| compound | space group | case | functional | remark | conduction band minimum below the vacuum level [eV] | experiment |
|---|---|---|---|---|---|---|
| (101) scheelite-type ZrSiO4 surface | - | 12.9 Å thick film | DFT-PBEsol | - | 2.26 | - |
| (100) ordered Mg0.6Zn0.4O surface | C2/m | 8.7 Å thick film | DFT-PBE | - | 4.12 | - |
| (0001) α-quartz-type BeF2 surface | - | 5.3 Å thick film | DFT-r2SCAN | - | 1.85 | - |
| (110) AlAs surface | - | 14.1 Å thick film | DFT-PBEsol | - | 4.61 | AlAs (F-43m): electron affinity = 3.5 eV (300 K) |
| Si2C | Imm2 | (100) surface, 9.7 Å film | DFT-PBEsol | - | 4.80 | - |
| SnBiSbTe4 | R3m | freestanding sheet, number of layers: 1 | HSE06@PBE | doubtful | 4.19 | - |
| Nb2O5 | Pmmn | (010) surface, 6.4 Å film | DFT-PBEsol | - | 4.02 | Nb2O5 (phase not stated): electron affinity = 4.33 eV |
| (11-20) CsLiS surface | P63/mmc | 6.4 Å thick film | DFT-PBEsol | - | 1.83 | - |